DFT results

Calculations on Br6 Ru1 Ti1 (space group P-31m, no. 162) ((0001) in-plane biaxial strain of +1%) with r²SCAN+rVV10 yield a strain energy per atom of 0.291 meV/atom and a direction-averaged in-plane stress σip (positive for tension) of 0.291 GPa.

With hybrid DFT (HSE06), we obtain for Cu7 In1 (space group Fm-3m, no. 225) (remark: without LO-TO splitting) a highest Γ-point phonon frequency of 241 cm⁻¹.

Calculations on Co6 Ir3 Mo1 Nb2 (space group Pmmm, no. 47) ((001) in-plane biaxial strain of +2.4%) with DFT-PBEsol yield a magnetization M of 0.07 μB/atom.

Calculations on Se2 Te2 Ti1 Zr1 (space group P-3m1, no. 164) with r²SCAN+rVV10 yield a N(E) within ~0.4 eV of EF of 0.375 states/eV per atom.